Task: estimate the PET-OMat-S (machine-learned potential) result for Mn5VTa4 [No. 123] (-1% biaxial strain in the (001) plane).
Answer: V/N 13.7 Å³/atom

Q: What does r²SCAN+rVV10 give for cobalt(III) chloride [No. 148]?
A: The V/N is 19.8 Å³/atom.

Q: What does r²SCAN give for GaPt2Pd4La2 [No. 12]?
A: The V/N is 19.1 Å³/atom.

Task: estimate the r²SCAN+D3(BJ) result for LuHBrI [No. 164] (P-3m1 order with 15% unlike pairs).
Answer: calculated band gap Eg 3.33 eV

Q: What does r²SCAN give for Co3AgCu4 [Cm]?
A: The magnetization M is 0.68 μ_B/atom.

Task: estimate the r²SCAN+D3(BJ) result for CuCaAsF [No. 129].
Answer: V/N 16.0 Å³/atom

Q: What does r²SCAN give for MgHgSeTe [No. 115]?
A: The V/N is 31.1 Å³/atom.

Task: estimate the HSE06 result for CuBaPTe4 [No. 82].
Answer: E_form -0.53 eV atom⁻¹

Task: estimate the r²SCAN result for Pt2Pd3Fe4 [No. 44].
Answer: lattice constant a 3.897 angstrom, unit cell dimension b 8.164 angstrom, lattice parameter c 7.930 angstrom, volumetric mass density 12.28 g/cm³ and average nearest-neighbor distance ⟨dNN⟩ 2.574 angstrom

Task: estimate the r²SCAN0 result for Sb3Cl14Br [No. 87] (on the lattice of P3Cl14Br).
Answer: calculated band gap Eg 2.33 eV

Task: estimate the PBEsol result for Fe3B [Pnma] (+2% biaxial strain in the (010) plane).
Answer: V/N 9.5 Å³/atom

Task: estimate the PBEsol result for Nb2La2SiO9 [No. 12].
Answer: E_form -3.09 eV atom⁻¹

Task: estimate the PBEsol result for Sn2Eu3Se2Te3 [No. 12] (on the lattice of Cd3Sn2Se2Te3).
Answer: magnetization M 2.10 μ_B/atom

Q: What does optPBE-vdW give for C15 Ni2La [No. 227]?
A: The lowest zone-center optical phonon frequency (negative if imaginary) is 94.94 cm^-1.

Task: estimate the r²SCAN result for SrIn2SnO6 [R-3] (+1% biaxial strain in the (0001) plane).
Answer: V/N 15.9 Å³/atom

Task: estimate the optB86b-vdW result for HgZnCdMgTe4 [No. 25] (-1% uniaxial strain along [010]).
Answer: calculated band gap Eg 0.53 eV

Task: estimate the HSE06 result for dihafnium sulfide [No. 194] (+2.25% shear strain between [0001] and [11-20]) (remark: doubtful).
Answer: density of states N(E) averaged over approximately EF ± 0.2 eV 0.335 states/eV per atom

Task: estimate the r²SCAN result for GeSi5C6 [No. 115].
Answer: volumetric mass density 3.729 g/cm³, average nearest-neighbor distance ⟨dNN⟩ 1.895 angstrom, lattice constant a 3.105 angstrom, lattice parameter c 13.17 angstrom and mean distance between the germanium site and the 4 closest atoms 1.955 angstrom

Q: What does PBEsol give for Al3B4N7 [No. 160]?
A: The harmonic average of the effective mass of holes over crystal directions is 0.955 m_0.

Q: What does PBEsol give for PtPdSr6Ba4 [No. 47]?
A: The V/N is 47.5 Å³/atom.

Q: What does HSE06+D3 give for C2H10BN [No. 14] (at 3 GPa)?
A: The V/N is 6.7 Å³/atom.

Task: estimate the rev-vdW-DF2 result for HfSrBaS4 [No. 65] (remark: doubtful).
Answer: harmonic average of the effective mass of holes over crystal directions 0.800 m_0

Task: estimate the r²SCAN result for AlZnRhIr [No. 216].
Answer: lattice constant a 5.975 angstrom, volumetric mass density 12.07 g/cm³ and average nearest-neighbor distance ⟨dNN⟩ 2.587 angstrom

Q: What does HSE06 give for MnGe2F6 [P-1]?
A: The magnetization M is 0.56 μ_B/atom.

Task: estimate the LDA+U result for RhMnCl6 [No. 5] (spins parallel).
Answer: maximum local spin moment 3.918 μ_B

Task: estimate the r²SCAN+rVV10 result for Cr2Ir [Fd-3m] (+1% biaxial strain in the (001) plane).
Answer: density of states N(E) averaged over approximately EF ± 0.2 eV 0.693 states/eV per atom, strain energy per atom 3.715 meV per atom and direction-averaged in-plane stress σip (positive for tension) 4.961 GPa

Q: What does r²SCAN give for SrLaAlO4 [I4mm]?
A: The V/N is 12.7 Å³/atom.

Q: What does ωB97X give for Sn3HfS7Se [No. 160]?
A: The calculated band gap Eg is 5.79 eV.

Q: What does PBEsol give for Ni2PtMnW2 [No. 99] (-0.8% biaxial strain in the (100) plane)?
A: The density of states N(E) averaged over approximately EF ± 0.4 eV is 0.910 states/eV per atom, the maximum local spin moment is 2.616 μ_B, the strain energy per atom is 2.589 meV per atom and the direction-averaged in-plane stress σip (positive for tension) is -3.957 GPa.

Task: estimate the r²SCAN result for Li2BaPH [Cmcm].
Answer: calculated band gap Eg 1.59 eV

Q: What does HSE06 give for Hf5TiRh8In2 [P2/m] (-2.4% biaxial strain in the (100) plane)?
A: The calculated band gap Eg is 0.00 eV.

Task: estimate the r²SCAN result for Zn3Si2GeP6 [C2].
Answer: harmonic average of the effective mass of holes over crystal directions 0.267 m_0